Relaxed structures from a DFT study of the reaction H2O* → OH* + H* on Ir(111) precovered with 2.9 CH2CHCH2 per nm²

They can include metastable forms and reference structures, such as a clean host or a free molecule. Learned potentials proposed many of the starting structures, and made any amorphous part.

A slab (C9H15Ir96), relaxed in rev-vdW-DF2 with the first 64 atoms held:
120
Lattice="10.9144 0 0 -5.4572 9.4522 0 0 0 27.5" pbc="T T F"
Ir 1.364 0.788 6
Ir 4.093 0.788 6
Ir 6.822 0.788 6
Ir 9.55 0.788 6
Ir 0 3.151 6
Ir 2.729 3.151 6
Ir 5.457 3.151 6
Ir 8.186 3.151 6
Ir -1.364 5.514 6
Ir 1.364 5.514 6
Ir 4.093 5.514 6
Ir 6.822 5.514 6
Ir -2.729 7.877 6
Ir 0 7.877 6
Ir 2.729 7.877 6
Ir 5.457 7.877 6
Ir 0 0 8.228
Ir 2.729 0 8.228
Ir 5.457 0 8.228
Ir 8.186 0 8.228
Ir -1.364 2.363 8.228
Ir 1.364 2.363 8.228
Ir 4.093 2.363 8.228
Ir 6.822 2.363 8.228
Ir -2.729 4.726 8.228
Ir 0 4.726 8.228
Ir 2.729 4.726 8.228
Ir 5.457 4.726 8.228
Ir -4.093 7.089 8.228
Ir -1.364 7.089 8.228
Ir 1.364 7.089 8.228
Ir 4.093 7.089 8.228
Ir 0 1.575 10.456
Ir 2.729 1.575 10.456
Ir 5.457 1.575 10.456
Ir 8.186 1.575 10.456
Ir -1.364 3.938 10.456
Ir 1.364 3.938 10.456
Ir 4.093 3.938 10.456
Ir 6.822 3.938 10.456
Ir -2.729 6.301 10.456
Ir 0 6.301 10.456
Ir 2.729 6.301 10.456
Ir 5.457 6.301 10.456
Ir -4.093 8.665 10.456
Ir -1.364 8.665 10.456
Ir 1.364 8.665 10.456
Ir 4.093 8.665 10.456
Ir 1.364 0.788 12.684
Ir 4.093 0.788 12.684
Ir 6.822 0.788 12.684
Ir 9.55 0.788 12.684
Ir 0 3.151 12.684
Ir 2.729 3.151 12.684
Ir 5.457 3.151 12.684
Ir 8.186 3.151 12.684
Ir -1.364 5.514 12.684
Ir 1.364 5.514 12.684
Ir 4.093 5.514 12.684
Ir 6.822 5.514 12.684
Ir -2.729 7.877 12.684
Ir 0 7.877 12.684
Ir 2.729 7.877 12.684
Ir 5.457 7.877 12.684
Ir 0.011 0.02 14.927
Ir -1.355 2.352 14.895
Ir 1.359 2.358 14.917
Ir 4.101 2.359 14.875
Ir 6.833 2.378 14.911
Ir -2.722 4.724 14.926
Ir 0.011 4.724 14.898
Ir 2.721 4.716 14.902
Ir 5.474 4.718 14.894
Ir -4.073 7.077 14.897
Ir -1.361 7.09 14.928
Ir 1.363 7.1 14.902
Ir 4.103 7.085 14.893
Ir -2.721 9.443 14.898
Ir 0.009 9.436 14.92
Ir 2.719 9.443 14.912
Ir 2.777 1.557 17.047
Ir 5.452 1.6 17.047
Ir 8.196 1.559 17.046
Ir -1.348 3.922 17.042
Ir 0.026 6.262 17.047
Ir 5.43 6.308 17.048
Ir 4.098 3.92 17.052
Ir 2.751 6.284 17.065
Ir -4.074 8.645 17.057
Ir 4.113 8.637 17.06
Ir 1.403 3.929 17.172
Ir -2.712 6.289 17.164
Ir -1.37 8.68 17.191
Ir 0.009 1.548 17.285
Ir 6.82 3.915 17.29
Ir 1.398 8.649 17.275
C 0.079 2.639 19.299
C 1.219 3.572 19.265
C 6.815 4.998 19.279
C -2.973 5.949 19.256
C 0.46 8.182 19.289
C -0.902 8.743 19.269
C 0.186 1.223 19.416
C 6.935 3.584 19.42
C 1.655 8.948 19.408
H -0.901 3.087 19.503
H 5.822 5.435 19.458
H 0.535 7.103 19.483
H 4.517 0.335 19.612
H 2.154 3.134 19.64
H 7.028 0.551 19.682
H 1.16 0.796 19.677
H 7.899 3.167 19.726
H -2.043 5.54 19.678
H -3.237 6.909 19.72
H 10.243 0.661 19.796
H 6.068 3.023 19.78
H 1.005 4.532 19.756
H -1.631 8.127 19.807
H 2.56 8.451 19.767
